DFT results

Q: What does WC give for the (010) facet of ordered In₀.₆Ga₀.₄P (Imm2) (10.1 Å thick film)?
A: The electron affinity is 4.0 eV.

Task: estimate the WC result for the (110) facet of KNaPdSe₂ (Cmc2₁) (7.1 Å thick film).
Answer: electron affinity 3.0 eV

Q: What does r2SCAN+rVV10 give for the (100) facet of VSiSb (P4/nmm) (3.5 Å thick film)?
A: The electron affinity is 4.6 eV.

Task: estimate the HSE result for the (100) facet of Ag₂GeS₃ (Imm2) (5.7 Å thick film).
Answer: electron affinity 4.1 eV

Q: What does LDA give for the (100) facet of CsRb₂MgBr₅ (Immm) (5.2 Å thick film)?
A: The electron affinity is 1.4 eV.

Task: estimate the rev-vdW-DF2 result for a 2D sheet of CoCl₃ (R3̄) (3 monolayers).
Answer: electron affinity 5.6 eV

Task: estimate the GGA-PBEsol result for the (112̄0) facet of CdZn₂S₃ (R3m) (3.9 Å thick film).
Answer: electron affinity 3.5 eV

Task: estimate the rMS-RPBEl result for the (010) facet of In₃SbS₆ (P2₁/m) (7.7 Å thick film).
Answer: electron affinity 4.0 eV